Simulation summary

Mn(NH3)2F2 (C2/m) / r2SCAN+U+rVV10 / mh* (9° from a) 1.4 m0 / hole effective mass at 9° from the c* axis 6.5 m0
AcTeF (P63/mmc) / r2SCAN+rVV10 / in-plane (ab) hole effective mass 0.99 m0 / effective mass of holes in the c direction 1.2 m0
Li2Mn3RhO8 (C2/m) / r2SCAN+U / hole effective mass at 19° from the c* axis 1.5 m0 / mh* (19° from a) 2.6 m0 / hole effective mass along the b axis 6.4 m0
Sr2CeF8 (I-42m) / r²SCAN / in-plane (ab) hole effective mass 11 m0 / effective mass of holes in the c direction 10 m0
Cu2FeO2(BO3) (P21/c) / r2SCAN+U / mh* at 9° from [10−1] 1.9 m0 / effective hole mass along a direction tilted 26° from the normal to the b–c plane 2.1 m0 / hole effective mass along the b axis 3.4 m0
NbO(AsO4) (Pna21) / r²SCAN / effective mass of holes in the c direction 5.5 m0 / hole effective mass along the b axis 7.1 m0 / a-axis hole effective mass 24 m0
Cs2KSnBr6 (I4/m) / r2SCAN+rVV10 / in-plane (ab) hole effective mass 3.0 m0 / effective mass of holes in the c direction 2.3 m0
wurtzite BAs (P63mc) / r²SCAN / in-plane (ab) hole effective mass 0.33 m0 / effective mass of holes in the c direction 0.52 m0